Q: What does r2SCAN+rVV10 give for a shorted capacitor of wurtzite ZnO (0001) between N-ended TiN(111) electrodes (8 cation planes thick, rock-salt TiN strained to fit the film, single domain, planes counted from the interface that the polarization points away from) (remark: not checked against measurements; an electrode reconstructed; an interface reacted)?
A: The mean cation Bader charge in cation plane 7 is 1.27 e and the mean cation Bader charge in cation plane 8 is 1.28 e.

Task: estimate the r2SCAN+rVV10 result for a shorted capacitor of polar (Pca21) Hf0.5Zr0.5O2 (001) on Ti-ended TiN(111) and under Al(111) (8 cation planes thick, ordered alloy, rock-salt TiN and fcc Al strained to fit the film, abrupt single-domain model, polarization counted from cubic fluorite, polarized away from the top interface, planes counted from the interface that the polarization points away from) (remark: not checked against measurements; the top electrode is strained by up to 6.9%; an electrode reconstructed; the film became distorted at an interface).
Answer: mean cation Bader charge in cation plane 7 2.54 e and mean cation Bader charge in cation plane 8 1.97 e